La2Pd3Cd (Pnma), (210) surface; DFT-r2SCAN; E_vac − EF 3.2 eV
(110)-oriented W11Al4 surface (P4_2/mnm); DFT-r2SCAN; specific surface energy 3.1 J m⁻²
Bi3CuNb12O36 (P1); DFT-r2SCAN; formation enthalpy -2.5 eV atom⁻¹
Th3P4-type U3Sb4; the free ion's multiplets; μ_eff (free f ion, 300 K) 3.7 μB
β-K2SO4-type rubidium molybdate; DFT-HSE06; total magnetic moment per atom 0.0 Bohr magnetons per atom
Pd15VSe32 (P-1), compare: elements; RPBE; V_RPBE 22.47 A^3/atom; RPBE formation energy -0.200 eV atom⁻¹; highest RPBE on-site magnetic moment 2.18 μB
CsSnSe3 (P-1); DD-r2SCANH with spin-orbit coupling; bandgap difference (lowest direct − fundamental, DD-r2SCANH) 0.21 eV
Tl2Ru2O7 (Fd-3m); DFT-r2SCAN (remark: the magnetic order is undecided); maximum local magnetic moment 1.11 μB; saturation magnetisation μ_0M_s 0.00 T
hexagonal cobalt(II) oxide; HSE06 (on a learned potential's structures, which DFT didn't relax again where its forces were small, with any size correction from that potential's own relaxations, and in HSE06's lattice); HSE06 migration barrier of interstitial Cu along the lowest-energy path 0.432 eV
BiIn2Te3 (Immm), hydrogen interstitial; r2SCAN+rVV10; binding energy of a single interstitial H atom -0.91 eV; lattice volume expansion due to a single hydrogen interstitial 10.0 Å³; total magnetic moment of the cell with one extra H atom relative to the pristine cell 0.00 μB
doubly ordered perovskite NaYNiWO6; DFT-r2SCAN; shear modulus 72 GPa; tensile modulus 186 GPa
stannite CuZn2InS4; DFT-HSE06; calculated minimum vertical gap between the valence and conduction bands 2.06 eV; calculated band gap with SOC 2.05 eV; density 4.38 g/cc; ΔE vs. competing phases 3 meV per atom
MgHfO3 (magnesium hafnate) (R3c); r2SCAN's bands and phonons, by Fröhlich's formula; Fröhlich parameter max(αe, αh) with r²SCAN phonons 5.0
Ca3PtN (Pnma), neutral nitrogen vacancy, N-rich limit; DFT-r2SCAN; energy of formation 1.9 eV
(025)-oriented HfTi4N6 surface (Cmcm); DFT-r2SCAN; specific surface energy 2.1 J m⁻²
(011)-oriented Sr13Ir2 surface (P-1); DFT-r2SCAN; specific surface energy 0.4 J m⁻²
SbS (Pbcn); r2SCAN+D4; bulk modulus B0 21 GPa
Na2ZrTeO6 (R-3); DFT-r2SCAN; bulk modulus B0 143 GPa
TiNb2C (Cmmm); r2SCAN+rVV10; average volume per atom 15 A^3/atom
LaHf3N5 (Cmcm); DFT-r2SCAN; total magnetic moment per atom 0.0 Bohr magnetons per atom
RbKSiS3 (C2/m); DFT-HSE06; total magnetic moment per atom 0.0 Bohr magnetons per atom
Zr4GaC2 (P6_3/mmc); r2SCAN+rVV10; bulk modulus B0 136 GPa
(10-10)-oriented Ti4SiN2 surface (P6_3/mmc); DFT-r2SCAN; specific surface energy 1.9 J m⁻²
MgCd4Se5 (I-4), interstitial Co; the study of a defect (r2SCAN+rVV10, against HSE06's band edges); formation energy of the defect with the Fermi level at mid-gap, under growth conditions that favour it 1.43 eV; ΔEf of the interstitial (EF at mid-gap, μ of the pure element) 1.43 eV
BaPd3Sn (Imma); DFT-r2SCAN; formation enthalpy -0.6 eV atom⁻¹
Ag3Au5 (Cmmm); r2SCAN+rVV10; average volume per atom 17 A^3/atom
ZrFe3Ge2 (P6/mmm); DFT-r2SCAN; average vacancy-set energy 1.84 eV
orthorhombic lanthanum scandate (Pnma); DFT-r2SCAN; hydrogenic donor binding energy 40.2 meV; orbit radius of a donor electron in the hydrogenic model 5.9 Å; ε_static (point-charge screening) 29.9
Sc2GeTe4 (C2/m); DFT-HSE06; calculated minimum vertical gap between the valence and conduction bands 1.24 eV
GeSe2 (germanium diselenide) (Fdd2), (111) surface; DFT-r2SCAN (remark: perhaps lowered by a distortion); specific surface energy 0.2 J m⁻²
BiScO4 (Cmmm); DFT-HSE06; calculated minimum vertical gap between the valence and conduction bands 1.77 eV
Mg2CdSeS2 (Cmc2_1), lithium atom occupying a cadmium lattice site; r2SCAN+rVV10, against HSE06's band edges; acceptor level above the VBM 1.13 eV; depth of the defect's deepest level from the nearer band edge 1.13 eV